Simulation summary

PBEsol on rescaled r2SCAN geometries predicts that a free-standing (0001) slab, 1.71 nm thick, of Ru in P6_3/mmc, hexagonal (thickness: 8 atomic layers, adsorbate: O (ordered, top side only), coverage: 7.9 atoms/nm²) has an electronic density of states D(EF) per atom of the conducting material of 0.902 states/(eV atom).